DFT results

r2SCAN run on CoIr (P2/m), 193Ir Mössbauer spectrum finished: average isomer shift relative to Ir metal = 0.58 mm/s